First-principles data

[HISS] Li1 S1 Sb1 (P2₁/m), point defect Bi_{S}, 1 of 8 replaced: calculated energy gap between occupied and unoccupied states = 0.167 eV, M_tot per cell = 1 μ_B, largest local magnetic moment (spin contribution) = 0.346 μ_B